Within r²SCAN on HSE06 geometries, a Ca dopant on a Ga site in wurtzite GaN (charge +1, spin 1, about Cs symmetry, nucleus: N with 4 Ga at 1.93 to 1.96 Å, 2.91 Å from the atom with the most spin, mean of 2 alike) (remark: in a test radical the isotropic part was over 25% off the all-electron value) is found to have an isotropic ¹⁴N hyperfine coupling a of 2.05 MHz and an axial ¹⁴N hyperfine coupling b (A∥ = a + 2b) of 1.76 MHz.